- LaFePoO6 in P-31c: r2SCAN+U shifted to the HSE06 gap direct absorption onset at α = 1 μm⁻¹ 2.94 eV, computed energy difference ΔE (absorption onset minus band gap) 0.21 eV, direct absorption onset at α = 10 μm⁻¹ 3.88 eV, α_direct at λ = 589 nm 0.00 per μm, ideal solar conversion efficiency of a 0.5 micron thick PV cell without phonon-assisted absorption 4.3 %
- NaCe3GeS7 in P6_3: r2SCAN shifted to the HSE06 gap direct absorption onset at α = 1 μm⁻¹ 3.15 eV, computed energy difference ΔE (absorption onset minus band gap) 0.26 eV, direct absorption onset at α = 10 μm⁻¹ 4.66 eV, α_direct at λ = 589 nm 0.00 per μm, ideal solar conversion efficiency of a 0.5 micron thick PV cell without phonon-assisted absorption 2.2 %
- C18H16N4O in C2/c: r2SCAN+rVV10 shifted to the HSE06 gap direct absorption onset at α = 1 μm⁻¹ 3.80 eV, computed energy difference ΔE (absorption onset minus band gap) 0.07 eV, direct absorption onset at α = 10 μm⁻¹ 3.80 eV, α_direct at λ = 589 nm 0.00 per μm, ideal solar conversion efficiency of a 0.5 micron thick PV cell without phonon-assisted absorption 0.3 %
- Cs2H2Cl3F in Fmm2: r2SCAN+rVV10 shifted to the HSE06 gap direct absorption onset at α = 1 μm⁻¹ 6.60 eV, computed energy difference ΔE (absorption onset minus band gap) 0.37 eV, direct absorption onset at α = 10 μm⁻¹ 7.40 eV, α_direct at λ = 589 nm 0.00 per μm, ideal solar conversion efficiency of a 0.5 micron thick PV cell without phonon-assisted absorption 0.0 %
- KMgAsO4·6H2O in Pmn21: r2SCAN+rVV10 shifted to the HSE06 gap direct absorption onset at α = 1 μm⁻¹ 6.72 eV, computed energy difference ΔE (absorption onset minus band gap) 0.75 eV, direct absorption onset at α = 10 μm⁻¹ 7.19 eV, α_direct at λ = 589 nm 0.00 per μm, ideal solar conversion efficiency of a 0.5 micron thick PV cell without phonon-assisted absorption 0.0 %
- K3VO(CO3)(O2)2 in Cm: r2SCAN shifted to the HSE06 gap direct absorption onset at α = 1 μm⁻¹ 4.25 eV, computed energy difference ΔE (absorption onset minus band gap) 0.07 eV, direct absorption onset at α = 10 μm⁻¹ 4.54 eV, α_direct at λ = 589 nm 0.00 per μm, ideal solar conversion efficiency of a 0.5 micron thick PV cell without phonon-assisted absorption 0.0 %
- Ba4Pd3O9 in P1: r2SCAN shifted to the HSE06 gap direct absorption onset at α = 1 μm⁻¹ 3.17 eV, computed energy difference ΔE (absorption onset minus band gap) 0.16 eV, direct absorption onset at α = 10 μm⁻¹ 3.55 eV, α_direct at λ = 589 nm 0.00 per μm, ideal solar conversion efficiency of a 0.5 micron thick PV cell without phonon-assisted absorption 2.8 %
- C10H7F3O3 in P-1: r2SCAN+rVV10 shifted to the HSE06 gap direct absorption onset at α = 1 μm⁻¹ 3.85 eV, computed energy difference ΔE (absorption onset minus band gap) 0.09 eV, direct absorption onset at α = 10 μm⁻¹ 3.95 eV, α_direct at λ = 589 nm 0.00 per μm, ideal solar conversion efficiency of a 0.5 micron thick PV cell without phonon-assisted absorption 0.2 %
- Ca3Ga4O9 in Cmm2: r2SCAN shifted to the HSE06 gap direct absorption onset at α = 1 μm⁻¹ 4.62 eV, computed energy difference ΔE (absorption onset minus band gap) 0.19 eV, direct absorption onset at α = 10 μm⁻¹ 5.61 eV, α_direct at λ = 589 nm 0.00 per μm, ideal solar conversion efficiency of a 0.5 micron thick PV cell without phonon-assisted absorption 0.0 %
- Rb2ThCl8 in C2/m: r2SCAN+rVV10 shifted to the HSE06 gap direct absorption onset at α = 1 μm⁻¹ 4.48 eV, computed energy difference ΔE (absorption onset minus band gap) 0.13 eV, direct absorption onset at α = 10 μm⁻¹ 4.72 eV, α_direct at λ = 589 nm 0.00 per μm, ideal solar conversion efficiency of a 0.5 micron thick PV cell without phonon-assisted absorption 0.0 %
- SrBi2HfO6 in R3: r2SCAN shifted to the HSE06 gap direct absorption onset at α = 1 μm⁻¹ 4.25 eV, computed energy difference ΔE (absorption onset minus band gap) 0.08 eV, direct absorption onset at α = 10 μm⁻¹ 4.30 eV, α_direct at λ = 589 nm 0.00 per μm, ideal solar conversion efficiency of a 0.5 micron thick PV cell without phonon-assisted absorption 0.0 %
- NaOH·4H2O in C2: r2SCAN+rVV10 shifted to the HSE06 gap direct absorption onset at α = 1 μm⁻¹ 6.74 eV, computed energy difference ΔE (absorption onset minus band gap) 0.27 eV, direct absorption onset at α = 10 μm⁻¹ 7.68 eV, α_direct at λ = 589 nm 0.00 per μm, ideal solar conversion efficiency of a 0.5 micron thick PV cell without phonon-assisted absorption 0.0 %
- K3Tl(SeO3)2 in P-3: r2SCAN shifted to the HSE06 gap direct absorption onset at α = 1 μm⁻¹ 4.58 eV, computed energy difference ΔE (absorption onset minus band gap) 0.21 eV, direct absorption onset at α = 10 μm⁻¹ 4.65 eV, α_direct at λ = 589 nm 0.00 per μm, ideal solar conversion efficiency of a 0.5 micron thick PV cell without phonon-assisted absorption 0.0 %
- C12H18O2S in P-1: r2SCAN+rVV10 shifted to the HSE06 gap direct absorption onset at α = 1 μm⁻¹ 5.25 eV, computed energy difference ΔE (absorption onset minus band gap) 0.03 eV, direct absorption onset at α = 10 μm⁻¹ 5.54 eV, α_direct at λ = 589 nm 0.00 per μm, ideal solar conversion efficiency of a 0.5 micron thick PV cell without phonon-assisted absorption 0.0 %
- K2ThO3 in C2/m: r2SCAN shifted to the HSE06 gap direct absorption onset at α = 1 μm⁻¹ 5.60 eV, computed energy difference ΔE (absorption onset minus band gap) 0.34 eV, direct absorption onset at α = 10 μm⁻¹ 6.17 eV, α_direct at λ = 589 nm 0.00 per μm, ideal solar conversion efficiency of a 0.5 micron thick PV cell without phonon-assisted absorption 0.0 %
- LiGeSbO5 in C2/c: r2SCAN shifted to the HSE06 gap direct absorption onset at α = 1 μm⁻¹ 4.91 eV, computed energy difference ΔE (absorption onset minus band gap) 0.52 eV, direct absorption onset at α = 10 μm⁻¹ 5.45 eV, α_direct at λ = 589 nm 0.00 per μm, ideal solar conversion efficiency of a 0.5 micron thick PV cell without phonon-assisted absorption 0.0 %